Formula	Space group	Theory	Result
La<sub>2</sub>CdO<sub>4</sub>	C2/m	HSE06	computed smallest direct gap 3.77 eV; computed E<sub>g</sub>^SOC 3.77 eV; calculated density 6.16 g cm⁻³; energy above the lowest-energy combination of other phases 28 meV/atom
In<sub>3</sub>VO<sub>7</sub>	Cmcm	HSE06	computed smallest direct gap 2.80 eV; computed E<sub>g</sub>^SOC 2.66 eV